Calculated properties

At the rMS-RPBEl level, Hf2ZrGa3Al6 (space group Fmmm) (at 6 GPa) shows a V/N of 17 Å^3/atom. At the PBE0 level, MgCdHg2Se4 (space group I-42m) (+1.6% uniaxial strain along [100], other dimensions held) shows a calculated E_g (direct) of 1.641 eV, a strain-induced change in total energy of 1.429 meV per atom and a uniaxial tensile stress (negative in compression) of 1.001 GPa. According to PET-MAD-S 1.6+D3(BJ) (machine-learned potential), NaRhSe2 (sodium rhodium selenide) (space group R3m, no. 160) has a V/N of 22 Å^3/atom. At the OFR2 level, the W-Mn compound W3Mn (space group Fm-3m, no. 225) shows a net magnetization of 0.3 μB per atom.